First-principles data

At the HSE06-D3//r2SCAN+rVV10 level, O₃ on amorphous Si₂N₂O with 1.7 NH₂/nm², 3.4 OH/nm² and 3.4 NH/nm² (coverage 0.85 per nm², reacted: split into O2 (on Si) and NOH2 (with NH2 from the surface, unbound), 1 O-O bond opened) (remark: not checked against measurements; one small patch, and a learned potential made the glass; the surface is metastable, as it has a lower form; other products may be lower) shows a reactive adsorption energy from the gas (negative if exothermic) of -1.57 eV.
According to rev-vdW-DF2, Mo(NH2)(HI)I3 adsorbed on Mo/N-terminated β-Mo2N(001) (remark: the program warned about an electronic state; some starts fell apart, so it may be short-lived) has a shortest bond from adsorbate Mo to surface Mo of 2.83 Å, a shortest bond from adsorbate I to surface Mo of 2.76 Å, a shortest bond from adsorbate N to surface Mo of 2.13 Å, a longest Mo-I bond length within the adsorbate of 2.96 Å, a I-H bond length within the adsorbate of 1.65 Å and a Mo-N bond length within the adsorbate of 2.13 Å.
At the PBEsol + Landauer transport level, Ni substituting for Si at the asymmetric 104° grain boundary (2 -3 5)/(-1 0 -1) in MnP-type NiSi (lowest arrangement found, 6.33 antisite atoms per nm²) (remark: the same calculation in r2SCAN missed its lab check on pure metals' clean boundaries; includes any change in the boundary's own structure; may depend on the cell's size; may not be converged) shows a specific resistance added to the clean boundary's of 0.76 fΩ m².
At the HSE06-D3(BJ)//r2SCAN+rVV10 level, the reaction Zn* + 2 Htfac(g) → Zn vacancy holding 2 H + Zn(tfac)2(g) (tfac = trifluoroacetylacetonate) at a top Zn atom (originally bonded to 3 O) on unmodified (10-10) surface of B4-type (wurtzite) ZnO (1.34 nm² cell) (remark: r2SCAN+rVV10 missed its lab check on which materials etch) shows an overall reaction energy per atom removed of -0.88 eV.
At the r2SCAN on r2SCAN+rVV10 geometries level, substitutional titanium at the Hf site in the 180° polarization domain wall lying on (010) in Pca2_1 Hf₀.₅Zr₀.₅O₂ (with the tetragonal pattern reversed and the polar layers in register, which is locally Pbca, cations ordered in planes that alternate along c, charge 0, defect at (0, 0, 0) of the non-polar parent's cell, one defect per 53 Å² of wall) (remark: not checked against measurements) shows a binding energy to the wall (positive if they attract) of -0.004 eV and a size of its energy difference between the two domains of 0.000 eV.
At the RPBE//r2SCAN+rVV10 level, the reaction SiH4(g) → SiH3* + H* (dissociative adsorption; SiH3 goes to the In adatom and H to the In rest atom) at an adatom and the nearest rest atom (bare In and bare In) on clean InN(0001)-2×2 with In adatoms (1.30 nm² cell) (remark: not checked against measurements; its electronic state is in doubt) shows an adsorption energy before reaction (negative if bound) of 0.13 eV.
At the r2SCAN+rVV10 level, H₂O adsorbed on bare hexagonal La₂O₃(0001) (coverage 0.83 per nm², intact) shows a deformation energy of the surface of 0.08 eV, a deformation energy of the adsorbate of 0.04 eV, an interaction energy of the deformed adsorbate and surface of -0.82 eV, a nonlocal dispersion term of the adsorption energy of -0.10 eV, a zero-point energy change on adsorption of 0.08 eV and a highest harmonic wavenumber of the adsorbate of 3850 cm-1.
According to DFT-PBEsol, the Σ21 coincidence site lattice (541)[-111] symmetric tilt boundary in face-centred cubic Ir (remark: the same calculation in r2SCAN missed its lab check) has a grain boundary energy of 2.030 J/m².
At the DFT-r2SCAN level, interstitial H in Ti2N (P42/mnm) (most stable site, H next to 4 Ti) shows a Bader charge of H of -0.79 e and a Bader volume of H of 6.2 Å³.
At the DFT-r2SCAN level, an O atom (bonded to 1 In and 2 Ga; 3.46 Å from the defect) at interstitial H (charge -1; as a hydroxyl; nearest metals Ga at 2.4 Å, In at 2.5 Å, In at 2.8 Å, In at 3.2 Å and Zn at 3.3 Å) in a-InGaZnO₄ model prepared by cooling at 3 K/ps (remark: such values missed their lab check; a learned potential made the glass; it may ionize in a larger cell; metals trap two of the electrons, and in HSE06 such forms are almost never as stable as charge +1; includes a lasting rearrangement of the glass) shows a quadrupole coupling C_Q of ¹⁷O of 4.92 MHz and a field-gradient asymmetry η of 0.67.
At the r2SCAN+rVV10 level, scandium-doped wurtzite AlN (41.7% of cation sites) ((0001) film at +2% biaxial strain, one quasi-random Al28Sc20N48 cell, single domain) (remark: not checked against measurements; functionals disagree widely) shows a piezoelectric constant d33,f of a clamped film (along its normal) of 31.39 pm/V.
According to DFT-r2SCAN, tantalum at the coincidence-lattice interface of molybdenum (110) with the (0001) face of β-phase Si₃N₄ (substituting on the most compressed Mo site, one solute atom per 1.05 nm², matched at 15:2 surface cells, rotated by 19.5°, Si3N4 strained by 3.6% and 1.5%) (remark: not checked against measurements; an idealized interface, with no sites tried inside the Si3N4) has a segregation energy from a substitutional site in bulk Mo (negative if bound) of -0.42 eV.
According to r2SCAN+rVV10, a 4-atom Al cluster on W(110) (unreacted with the surface) (remark: this method missed its lab check) has an energy of the heaped or upright form less the flat-lying form of 1.65 eV.
According to DFT-HSE06, migration of the Si interstitial in monoclinic hafnium oxide (P2₁/c) (path: the lowest for long-range travel within one plane, charge +4) (remark: not checked against measurements) has a migration barrier of 2.51 eV, a migration volume (positive if pressure raises the barrier) of -3.3 Å³, a slope of the migration barrier with tensile biaxial strain in the (001) plane of -86 meV/% and a slope of the migration barrier with tensile strain under uniaxial stress along [100] of 141 meV/%.
According to HSE06 on r2SCAN+rVV10 geometries, wurtzite-phase GaN ((0001) film at -2% biaxial strain, lowest unconstrained path found for polarization reversal in 48 formula units) (remark: not checked against measurements) has a switching barrier of 131.4 meV per formula unit.
At the RPBE level, diffusion of Cd along the Σ9 (221)[1-10] symmetric tilt grain boundary of fcc Cu (remark: the same calculation in r2SCAN missed its lab check; may depend on the cell's width) shows a migration barrier of the Cd interstitial or interstitialcy (along [11-4]) of 0.65 eV.